Calculated properties

When Rb2PdI2Cl2 (space group Pmm2) is calculated with r2SCAN+rVV10, the Bader partial charge averaged over Rb sites is 0.85 e, the Bader partial charge averaged over Pd sites is 0.37 e, the Bader partial charge averaged over I sites is -0.38 e and the Bader partial charge averaged over Cl sites is -0.65 e.